At the r2SCAN with half a core hole level, an O atom (neighbours Zn at 1.91 Å (which has 4 O), Zn at 1.97 Å (4 O), In at 2.02 Å (6 O)) in a-InGaZnO4 obtained at a quenching rate of 3 K ps⁻¹ (quenched sample #2, defects: none, rearranged to lower energy, broadening: 1 eV, energy calibration: measured ZnO peak) (remark: not checked against measurements; a learned potential made the glass) shows a peak cross-section of the O K-edge absorption (1st of 5 peaks) of 0.98 Mb, a peak cross-section of the O K-edge absorption (2nd of 5 peaks) of 0.86 Mb, a peak cross-section of the O K-edge absorption (3rd of 5 peaks) of 0.85 Mb, a peak cross-section of the O K-edge absorption (4th of 5 peaks) of 0.54 Mb and a peak cross-section of the O K-edge absorption (5th of 5 peaks) of 0.44 Mb.
According to r2SCAN with a full core hole, an O atom (neighbours Ga at 1.84 Å (which has 4 O), Ga at 1.87 Å (5 O), In at 2.19 Å (5 O)) in amorphous InGaZnO_x (In/Ga/Zn molar ratio 1/4/1) (melt-quench model no. 4, without defects, 1 eV smearing, energy calibration from the experimental ZnO peak position) (remark: not checked against measurements; a learned potential made the glass) has a peak cross-section of the O K-edge absorption (1st of 3 peaks) of 1.09 Mb, a peak cross-section of the O K-edge absorption (2nd of 3 peaks) of 0.81 Mb and a peak cross-section of the O K-edge absorption (3rd of 3 peaks) of 0.41 Mb.
According to LAK with a full core hole on r2SCAN geometries, an O atom (neighbours In at 2.05 Å (which has 5 O), In at 2.12 Å (5 O), In at 2.13 Å (6 O)) in amorphous InGaZnO_x (In/Ga/Zn molar ratio 2/1/1) (melt-quench model no. 6, without defects, 1 eV smearing, energy calibration from the experimental ZnO peak position) (remark: not checked against measurements; a learned potential made the glass) has a peak cross-section of the O K-edge absorption (1st of 4 peaks) of 0.98 Mb, a peak cross-section of the O K-edge absorption (2nd of 4 peaks) of 0.82 Mb, a peak cross-section of the O K-edge absorption (3rd of 4 peaks) of 0.59 Mb and a peak cross-section of the O K-edge absorption (4th of 4 peaks) of 0.31 Mb.
At the LAK with a full core hole on r2SCAN geometries level, an O atom (neighbours Ga at 1.82 Å (which has 4 O), Zn at 1.99 Å (4 O), Zn at 2.04 Å (5 O), Zn at 2.23 Å (5 O)) in amorphous In-Ga-Zn oxide (In:Ga:Zn = 2:1:3) (defect-free, quenched sample 5, 1 eV broadening, energy scale calibrated to ZnO's measured peak) (remark: not checked against measurements; a learned potential made the glass) shows a peak cross-section of the O K-edge absorption (1st of 3 peaks) of 1.35 Mb, a peak cross-section of the O K-edge absorption (2nd of 3 peaks) of 0.86 Mb and a peak cross-section of the O K-edge absorption (3rd of 3 peaks) of 0.42 Mb.
At the LAK with a full core hole on r2SCAN geometries level, an O atom (neighbours Ga at 1.84 Å (which has 5 O), Ga at 1.86 Å (5 O), Zn at 2.08 Å (5 O), Zn at 2.09 Å (4 O)) in amorphous InGaZnO_x (In/Ga/Zn molar ratio 1/2/1) (melt-quench model no. 5, without defects, 1 eV smearing, energy calibration from the experimental ZnO peak position) (remark: not checked against measurements; a learned potential made the glass) shows a peak cross-section of the O K-edge absorption (1st of 2 peaks) of 0.86 Mb and a peak cross-section of the O K-edge absorption (2nd of 2 peaks) of 0.99 Mb.
According to LAK with a full core hole on r2SCAN geometries, an O atom (neighbours Ga at 1.84 Å (which has 4 O), In at 2.11 Å (5 O), In at 2.22 Å (5 O)) in amorphous InGaZnO_x (In/Ga/Zn molar ratio 2/2/1) (melt-quench model no. 6, without defects, 1 eV smearing, energy calibration from the experimental ZnO peak position) (remark: not checked against measurements; a learned potential made the glass) has a peak cross-section of the O K-edge absorption (1st of 3 peaks) of 1.12 Mb, a peak cross-section of the O K-edge absorption (2nd of 3 peaks) of 0.87 Mb and a peak cross-section of the O K-edge absorption (3rd of 3 peaks) of 0.39 Mb.
At the LAK with a full core hole on r2SCAN geometries level, an O atom (neighbours Zn at 1.90 Å (which has 4 O), Zn at 1.94 Å (3 O), Zn at 2.01 Å (4 O), Zn at 2.06 Å (3 O); 2.82 Å from the defect) at an O vacancy (charge 0; the missing O was bonded to 4 Zn; nearest metals Zn at 1.5 Å, Zn at 1.7 Å, Zn at 2.0 Å, Zn at 2.1 Å and Zn at 2.8 Å) in amorphous gallium zinc oxide with an atomic Ga:Zn ratio of 1:5 (1 eV smearing, energy calibration from the experimental ZnO peak position) (remark: not checked against measurements; a learned potential made the glass) shows a peak cross-section of the O K-edge absorption (1st of 3 peaks) of 0.97 Mb, a peak cross-section of the O K-edge absorption (2nd of 3 peaks) of 0.39 Mb and a peak cross-section of the O K-edge absorption (3rd of 3 peaks) of 0.41 Mb.
According to r2SCAN with half a core hole, an O atom (neighbours Ga at 1.96 Å (which has 5 O), In at 2.10 Å (6 O), In at 2.28 Å (6 O), In at 2.37 Å (6 O)) in amorphous In-Ga-Zn oxide (In:Ga:Zn = 2:3:1) (defect-free, quenched sample 3, 1 eV broadening, energy scale calibrated to ZnO's measured peak) (remark: not checked against measurements; a learned potential made the glass) has a peak cross-section of the O K-edge absorption (1st of 2 peaks) of 1.05 Mb and a peak cross-section of the O K-edge absorption (2nd of 2 peaks) of 1.14 Mb.
According to r2SCAN with a full core hole, an O atom (neighbours Ga at 1.84 Å (which has 4 O), Ga at 1.88 Å (5 O), Ga at 1.93 Å (5 O)) in amorphous gallium zinc oxide with an atomic Ga:Zn ratio of 5:1 (melt-quench model no. 8, without defects, 1 eV smearing, energy calibration from the experimental ZnO peak position) (remark: not checked against measurements; a learned potential made the glass) has a peak cross-section of the O K-edge absorption (1st of 2 peaks) of 1.10 Mb and a peak cross-section of the O K-edge absorption (2nd of 2 peaks) of 0.97 Mb.
According to r2SCAN with a full core hole, an O atom (neighbours Ga at 1.81 Å (which has 5 O), Ga at 1.87 Å (5 O), In at 2.05 Å (7 O)) in amorphous In-Ga oxide (In:Ga = 1:2) (defect-free, quenched sample 1, 1 eV broadening, energy scale calibrated to ZnO's measured peak) (remark: not checked against measurements; a learned potential made the glass) has a peak cross-section of the O K-edge absorption (1st of 3 peaks) of 1.13 Mb, a peak cross-section of the O K-edge absorption (2nd of 3 peaks) of 0.85 Mb and a peak cross-section of the O K-edge absorption (3rd of 3 peaks) of 0.71 Mb.
According to r2SCAN with a full core hole, an O atom (of a hydroxyl; neighbours In at 2.22 Å (which has 5 O), In at 2.26 Å (5 O), In at 2.27 Å (6 O); H at 1.002 Å; 1.0 Å from the defect) at interstitial H (charge +1; as a hydroxyl; nearest metals In at 2.5 Å, In at 2.6 Å, In at 2.7 Å, In at 2.8 Å and Zn at 2.9 Å) in amorphous indium zinc oxide with an atomic In:Zn ratio of 5:1 (1 eV smearing, energy calibration from the experimental ZnO peak position) (remark: not checked against measurements; a learned potential made the glass) has a peak cross-section of the O K-edge absorption (1st of 3 peaks) of 0.69 Mb, a peak cross-section of the O K-edge absorption (2nd of 3 peaks) of 1.19 Mb and a peak cross-section of the O K-edge absorption (3rd of 3 peaks) of 0.35 Mb.
According to r2SCAN with half a core hole, an O atom (of a hydroxyl; neighbours Zn at 1.96 Å (which has 4 O), Zn at 1.99 Å (4 O), In at 2.18 Å (4 O); H at 1.008 Å; 1.01 Å from the defect) at interstitial H (charge +1; as a hydroxyl; nearest metals Zn at 2.4 Å, Zn at 2.4 Å, In at 2.6 Å, Ga at 2.7 Å and In at 2.9 Å) in amorphous In-Ga-Zn oxide (In:Ga:Zn = 5:1:6) (1 eV broadening, energy scale calibrated to ZnO's measured peak) (remark: not checked against measurements; a learned potential made the glass) has a peak cross-section of the O K-edge absorption (1st of 2 peaks) of 1.11 Mb and a peak cross-section of the O K-edge absorption (2nd of 2 peaks) of 1.41 Mb.